{"compound": "monoclinic ZrO2", "space_group": "P21/c, #14", "system": "Cl–vacancy defect pair (Cl(O)–Vac(O)), charge -2, spin 1/2, on the O site with 4 Zr at a mean 2.21 Å and the O site with 3 Zr at a mean 2.09 Å, about C1 symmetry, nucleus: Zr with 6 O at 2.06 to 2.26 Å, 3.47 Å from the atom with the most spin", "method": "PBEsol on HSE06 geometries", "remark": "not checked against measurements", "⁹¹Zr quadrupole coupling constant C_Q [MHz]": -38.0}
{"compound": "ordered Hf0.5Zr0.5O2", "space_group": "Pc, #7", "system": "Al incorporated on the Zr sublattice, polar orthorhombic phase, Hf and Zr in alternate (001) planes, charge 0, spin 1/2, about C1 symmetry, nucleus: Zr with 7 O at 2.03 to 2.31 Å, 4.79 Å from the atom with the most spin", "method": "DD-PBE0 on HSE06 geometries", "remark": "a lower, rearranged state exists", "⁹¹Zr quadrupole coupling constant C_Q [MHz]": 23.5, "spin density integrated over the atom's Voronoi cell [electrons]": 0.001}